In4Al2N3As3 (space group P3m1) / MACE-MPA-0 (machine-learned potential) / min. optical phonon freq. at Γ (imag. as negative) 32.20 cm-1
AgIn2Bi (space group R3m) / r2SCAN meta-GGA / D(E) averaged from about 0.2 eV below to about 0.2 eV above EF 0.340 states/eV per atom / average band velocity magnitude at EF 10.47 10⁵ m/s